Computed values

According to RPBE//rev-vdW-DF2, the formation of cyclo[CCHCHCHCH]* and H* from a chemisorbed Cp ligand on Ru(10$\bar{1}$1) (remark: not checked against measurements) has a ΔE$_{r}$ (each adsorbed species calculated separately) of 0.04 eV.